Calculated properties

1. arsenic dangling bond with two Ga neighbours and one Al neighbour plus an added H atom, near an Al2O3/GaAs(001) (As-terminated) interface, in GaAs, 1.0 Å from the lower As-terminated GaAs(001)/Al2O3 interface (no. 2): r2SCAN (remark: one site in one model; a lower structure may be missing; leaves out a rebonding of the stack that the other functionals include; not checked against measurements) passivation reaction energy Er (products minus reactants) using H2 molecules as the reference, with the Fermi level halfway between the GaAs band edges 0.30 eV
2. defect complex of an oxygen vacancy and an added hydrogen atom near the a-SiO2/a-InGaZnO4 heterointerface, d_int = 6.4 Å (in a-InGaZnO4, from interface #1): HSE06 (remark: one site in one model; the defect moves or rebonds away from this site; a lower structure may be missing; the passivant doesn't stay bonded at the defect; includes a wider rearrangement of the stack; an unsure charge correction; its depth differs with its charge; not checked against measurements) passivation reaction energy referenced to H2 molecules, with the Fermi level at mid-gap of amorphous InGaZnO4 (negative = exothermic) -1.69 eV
3. N vacancy with added H near the interface of Si3N4 on the polar faces of Al0.25Ga0.75N, Al0.25Ga0.75N side of interface 1 with Si3N4 (Al0.25Ga0.75N(0001), metal polarity), distance 1.4 Å: HISS (remark: one site in one model; the passivant doesn't stay bonded at the defect; its depth differs with its charge; not checked against measurements) passivation reaction energy Er (products minus reactants) using H2 molecules as the reference, with the Fermi level halfway between the Al0.25Ga0.75N band edges -0.52 eV
4. missing oxygen atom with 2 added hydrogen atoms near the GaN(0001)/Al2SiO5 interface, Al2SiO5/GaN interface #1 (Ga-polar, (0001)), 0.8 Å on the amorphous Al2SiO5 side: HISS (remark: one site in one model; a lower structure may be missing; not checked against measurements) passivation reaction energy Er (products minus reactants) using H2 molecules as the reference, with the Fermi level halfway between the GaN band edges -1.54 eV
5. C on Ga's site with added H near the interface of SiO2 on the polar faces of GaN, 3.7 Å inside GaN from interface 1, SiO2/GaN on the (0001) Ga face: HSE06 (remark: one site in one model; the passivant doesn't stay bonded at the defect; not checked against measurements) passivation reaction energy Er (products minus reactants) using H2 molecules as the reference, with the Fermi level halfway between the GaN band edges -0.89 eV
6. V_O–2H complex near the HfO2/Ge(001) interface, 0.4 Å into amorphous HfO2 from interface 1, the upper Ge(001) face against HfO2: r2SCAN (remark: one site in one model; the passivant doesn't stay bonded at the defect; not checked against measurements) passivation energy E_pass vs. molecular H2 (EF = Ev + Eg/2 of Ge, exothermic if negative) -1.35 eV
7. V_O–2H complex near the a-Al2O3/β-Ga2O3(-201) interface, d_int = 0.7 Å (in a-Al2O3, from interface #2): HSE06 (remark: one site in one model; a lower structure may be missing; the passivant doesn't stay bonded at the defect; its depth differs with its charge; not checked against measurements) passivation reaction energy (negative if exothermic) exchanging atoms with H2 molecules (Fermi level at mid-gap of β-Ga2O3) -2.00 eV
8. Ga vacancy plus 3 H near the interface of Al2O3 on GaN(0001), 0.8 Å inside GaN from interface 1, Al2O3/GaN on the (0001) Ga face: r2SCAN (remark: one site in one model; not checked against measurements) passivation reaction energy Er (products minus reactants) using H2 molecules as the reference, with the Fermi level halfway between the GaN band edges -6.45 eV